orthorhombic antipolar HfO2 (space group No. 61, Pbca) containing calcium on 3.12% of its cation sites and charge-balancing oxygen vacancies on 1.56% of its O sites, clamped to the polar phase's (001) plane at +3% biaxial strain, in its own lowest orientation, one quasi-random Hf31CaO63 cell by r2SCAN+rVV10 (remark: not checked against measurements) => shortest cell edge in the pseudocubic setting 4.887 Å, length of the middle pseudocubic axis 5.172 Å, longest pseudocubic axis 5.392 Å
monoclinic (P21/c) ZrO2 with Lu on 6.25% of the cation sites and compensating vacancies on 1.56% of the O sites, stress-free, one quasi-random Zr30Lu2O63 cell by r2SCAN+rVV10 (remark: not checked against measurements) => shortest cell edge in the pseudocubic setting 5.146 Å, length of the middle pseudocubic axis 5.235 Å, longest pseudocubic axis 5.303 Å
monoclinic HfO2 (space group P21/c) with 50% Zr on the cation sublattice, the dopants stacked plane by plane in adjacent cation planes perpendicular to the c axis of the polar phase, stress-free, Hf16Zr16O64 cell by DFT-PBEsol => shortest cell edge in the pseudocubic setting 5.112 Å, length of the middle pseudocubic axis 5.194 Å, longest pseudocubic axis 5.283 Å
tetragonal (P42/nmc) Hf0.5Zr0.5O2 doped with 6.25 at.% Si (cation basis), clamped to the polar phase's (001) plane at +2% biaxial strain, in its own lowest orientation, one quasi-random Hf15Zr15Si2O64 cell by DFT-PBEsol (remark: not checked against measurements; the tetragonal cell is distorted, and is tetragonal only on average) => shortest cell edge in the pseudocubic setting 5.006 Å, length of the middle pseudocubic axis 5.118 Å, longest pseudocubic axis 5.388 Å
antipolar orthorhombic (Pbca) Hf0.5Zr0.5O2 with Ni on 6.25% of the cation sites and compensating vacancies on 3.12% of the O sites, stress-free, one quasi-random Hf15Zr15Ni2O62 cell by DFT-PBEsol (remark: not checked against measurements) => shortest cell edge in the pseudocubic setting 4.997 Å, length of the middle pseudocubic axis 5.073 Å, longest pseudocubic axis 5.212 Å
Sc-doped m-ZrO2 (P21/c), 6.25 cat% Sc, with 1.56% compensating O vacancies, clamped to the polar phase's (001) plane at +1% biaxial strain, in its own lowest orientation, one quasi-random Zr30Sc2O63 cell by r2SCAN+rVV10 (remark: not checked against measurements) => shortest cell edge in the pseudocubic setting 5.111 Å, length of the middle pseudocubic axis 5.246 Å, longest pseudocubic axis 5.313 Å
nonpolar Pbcn phase of HfO2 with 3.12% of the cations replaced by La, 3.12% by Sc and 1.56% of the O atoms removed for charge neutrality, stress-free, one quasi-random Hf30LaScO63 cell by DFT-PBEsol (remark: not checked against measurements) => shortest cell edge in the pseudocubic setting 4.945 Å, length of the middle pseudocubic axis 5.196 Å, longest pseudocubic axis 5.654 Å
tetragonal (P42/nmc) phase of Hf0.5Zr0.5O2 doped with Bi on 18.8% of cation sites, with 4.69% of the O sites vacant for charge compensation, stress-free, one quasi-random Hf13Zr13Bi6O61 cell by DFT (LDA) (remark: not checked against measurements; the tetragonal cell is distorted, and is tetragonal only on average) => shortest cell edge in the pseudocubic setting 5.117 Å, length of the middle pseudocubic axis 5.124 Å, longest pseudocubic axis 5.137 Å
antipolar orthorhombic (Pbca) ZrO2 with C on 12.5% of the cation sites, stress-free, one quasi-random Zr28C4O64 cell by DFT (r2SCAN) (remark: not checked against measurements) => shortest cell edge in the pseudocubic setting 5.043 Å, length of the middle pseudocubic axis 5.141 Å, longest pseudocubic axis 5.304 Å
tetragonal (P42/nmc) phase of HfO2 doped with La on 6.25% of cation sites, with 1.56% of the O sites vacant for charge compensation, clamped to the polar phase's (001) plane at -2% biaxial strain, in its own lowest orientation, one quasi-random Hf30La2O63 cell by DFT (r2SCAN) (remark: not checked against measurements; the tetragonal cell is distorted, and is tetragonal only on average) => shortest cell edge in the pseudocubic setting 4.956 Å, length of the middle pseudocubic axis 5.175 Å, longest pseudocubic axis 5.253 Å
tetragonal (P42/nmc) phase of Hf0.5Zr0.5O2 doped with Ca on 3.12% of cation sites, with 1.56% of the O sites vacant for charge compensation, clamped to the polar phase's (111) plane at +1% biaxial strain, in its own lowest orientation, one quasi-random Zr16Hf15CaO63 cell by DFT (r2SCAN) (remark: not checked against measurements) => shortest cell edge in the pseudocubic setting 5.095 Å, length of the middle pseudocubic axis 5.098 Å, longest pseudocubic axis 5.226 Å
tetragonal (P42/nmc) phase of Hf0.5Zr0.5O2 doped with Al on 6.25% of cation sites, with 1.56% of the O sites vacant for charge compensation, clamped to the polar phase's (001) plane at 0% biaxial strain, in its own lowest orientation, one quasi-random Hf15Zr15Al2O63 cell by DFT (r2SCAN) (remark: not checked against measurements; the tetragonal cell is distorted, and is tetragonal only on average) => shortest cell edge in the pseudocubic setting 5.030 Å, length of the middle pseudocubic axis 5.089 Å, longest pseudocubic axis 5.261 Å
tetragonal (P42/nmc) phase of HfO2 doped with Sc on 18.8% of cation sites, with 4.69% of the O sites vacant for charge compensation, stress-free, one quasi-random Hf26Sc6O61 cell by hybrid DFT (HSE06) (remark: not checked against measurements; the tetragonal cell is distorted, and is tetragonal only on average; nearer to cubic than to tetragonal) => shortest cell edge in the pseudocubic setting 5.074 Å, length of the middle pseudocubic axis 5.079 Å, longest pseudocubic axis 5.094 Å
tetragonal (P42/nmc) ZrO2 doped with 37.5 at.% Ti (cation basis), stress-free, one quasi-random Zr20Ti12O64 cell by DFT (LDA) (remark: not checked against measurements; the tetragonal cell is distorted, and is tetragonal only on average) => shortest cell edge in the pseudocubic setting 4.919 Å, length of the middle pseudocubic axis 4.958 Å, longest pseudocubic axis 5.171 Å
antipolar Pbca phase of Hf0.5Zr0.5O2 with 12.5% cation-site Nb and 6.25% anion-site N substitution, stress-free, one quasi-random Hf14Zr14Nb4O60N4 cell by DFT-PBEsol (remark: not checked against measurements) => shortest cell edge in the pseudocubic setting 4.986 Å, length of the middle pseudocubic axis 5.051 Å, longest pseudocubic axis 5.219 Å
tetragonal HfO2:La,Nb (P42/nmc, 6.25% La and 6.25% Nb relative to all cations), clamped to the polar phase's (001) plane at -2% biaxial strain, in its own lowest orientation, one quasi-random Hf28La2Nb2O64 cell by r2SCAN+rVV10 (remark: not checked against measurements; the tetragonal cell is distorted, and is tetragonal only on average) => shortest cell edge in the pseudocubic setting 4.957 Å, length of the middle pseudocubic axis 5.152 Å, longest pseudocubic axis 5.288 Å